Calculated properties

We ran PET-OMAD-S (machine-learned potential) on TiVSiC$_3$ (space group P3m1, No. 156) (+1.2% shear strain between [11-20] and [1-100]) and found that its lowest zone-center optical phonon frequency (negative if imaginary) is 115.3 1/cm. We ran GGA-PBEsol on Ga2AlB3N2P4 (space group Cm) and found that its density ρ is 3.717 g/cm³, its average nearest-neighbour interatomic distance is 1.867 Å, its unit-cell parameter a is 17.40 Å, its b is 3.291 Å, its unit-cell parameter c is 5.795 Å and its β (conventional cell) is 109.1 deg. When Al2HfO5 (space group C2/c) is calculated with SevenNet-0 (machine-learned potential), the polycrystalline shear modulus in the Voigt-Reuss-Hill approximation is 98.84 GPa, the modulus of elasticity (Hill average) is 252.8 GPa, the Poisson's ratio (Voigt–Reuss–Hill average) is 0.279, the longitudinal wave speed c$_L$ in a polycrystal is 7.187 km s⁻¹, the S-wave velocity of the polycrystalline material is 3.980 km s⁻¹ and the Debye temperature from elastic wave velocities is 604.9 K. When LuLaSe$_3$ (space group Pnma, No. 62) is calculated with r²SCAN, the E$_{form}$ is -2.24 eV/atom. When Ti$_2$NAs (space group P6$_3$/mmc, No. 194) is calculated with r²SCAN, the E$_{form}$ is -1.44 eV/atom. We ran rVV10 on HfPt2S2Se4 (space group Cm) and found that its lowest zone-center optical phonon frequency (negative if imaginary) is 28.66 1/cm. When BaCdMgTe3 (space group Cmcm) is calculated with PET-MAD-S 1.6 (machine-learned potential), the lowest zone-center optical phonon frequency (negative if imaginary) is 35.15 1/cm. We ran MACE-MPA-0+D3(BJ) (machine-learned potential) on In5P3SO2 (space group Pmm2) and found that its maximum zone-centre vibrational frequency of the computational cell is 471.1 1/cm. We ran r²SCAN on Zr$_2$CO (space group R$\bar{3}$m, No. 166) (+1% uniaxial strain along [0001]) and found that its unit-cell parameter a is 3.272 Å, its unit-cell parameter c is 16.45 Å, its density ρ is 6.871 g/cm³, its average nearest-neighbour interatomic distance is 2.303 Å, its minimum first-shell distance around C is 2.269 Å and its longest C–neighbour distance in the first coordination sphere is 2.269 Å. When CrB-type YGe is calculated with SevenNet-l3i5 (machine-learned potential), the average volume per atom is 23.0 Å^3/atom. We ran r2SCAN+D3(BJ) on ZrTiSnS6 (space group P3m1) and found that its E$_{form}$ is -1.33 eV/atom. When Ga$_4$Ta$_4$Sc$_3$Hf (space group I4mm, No. 107) (-1.5% uniaxial strain along [100]) is calculated with r2SCAN+D3(BJ)-ATM, the average volume per atom is 18.8 Å^3/atom. When CdNaTeI (space group R3m, No. 160) is calculated with LDA, the electron effective mass is 0.34 m₀. We ran HSE06 on Au$_3$BaSi (space group I4mm, No. 107) (remark: doubtful: it includes the strain energy of another functional's geometry) and found that its E$_{form}$ is -0.52 eV/atom. When CaMg2Sb2O8 (space group P-3) is calculated with GGA-PBEsol, the polycrystalline shear modulus in the Voigt-Reuss-Hill approximation is 18.84 GPa, the modulus of elasticity (Hill average) is 52.01 GPa, the elastic stiffness c11 is 122.1 GPa, the elastic stiffness c12 is 64.53 GPa and the elastic stiffness c13 is 46.10 GPa. When Ir$_3$Cr (space group Pm$\bar{3}$m, No. 221) (+1.5% biaxial strain in the (110) plane) is calculated with r²SCAN, the density ρ is 18.50 g/cm³, the average nearest-neighbour interatomic distance is 2.674 Å, the minimum first-shell distance around Cr is 2.674 Å, the longest Cr–neighbour distance in the first coordination sphere is 2.732 Å and the strain along the (110) plane normal is -0.658 %. When AlMo$_6$Si (space group Pm$\bar{3}$, No. 200) is calculated with GGA-PBEsol, the density of electronic states g(E) within roughly 0.2 eV on either side of the Fermi level is 0.492 states/eV per atom. We ran GGA-PBEsol on Ta$_2$Si (space group I4/mcm, No. 140) (remark: without LO-TO splitting) and found that its highest-frequency Γ mode without LO–TO splitting is 438 1/cm. We ran HSE06 on K$_2$Cs$_2$OCl$_2$ (space group I4/mmm, No. 139) and found that its calculated lowest direct bandgap is 2.509 eV. When Fe$_2$ErSi$_2$ (space group I4/mmm, No. 139) (-2% biaxial strain in the (001) plane) is calculated with GGA-PBEsol, the magnetic moment per atom is 0.78 Bohr magnetons per atom. When AgCd2GaTe4 (space group I-42m) (+1% biaxial strain in the (001) plane) is calculated with MS1, the energy difference ΔE with respect to the unstrained lattice is 0.940 meV/atom and the mean biaxial stress (tension positive) is 0.473 GPa. We ran optB86b-vdW on RaPdBr6 (space group R-3m) and found that its average volume per atom is 30.2 Å^3/atom. When Al$_7$Cu (space group Fm$\bar{3}$m, No. 225) is calculated with HSE06 (remark: doubtful: it includes the strain energy of another functional's geometry), the E$_{form}$ is -0.02 eV/atom. When ScAlN2 (space group P3m1) (-1% biaxial strain in the (11-20) plane) is calculated with HSE06, the calculated lowest direct bandgap is 4.545 eV.